formula	symmetry	theory	average electron effective mass [m₀]
monoclinic HoCrO4Br	C2/m	DFT (r2SCAN)	4.90